Calculated properties

When OsInOCl4 [C2/m] is calculated with r²SCAN+rVV10, the average distance from the In site to its 8 nearest neighbors is 3.001 angstrom.

When InBiO₄ [P2/c, #13] is calculated with DFT (r2SCAN), the average distance from the In site to its 8 nearest neighbors is 2.451 angstrom.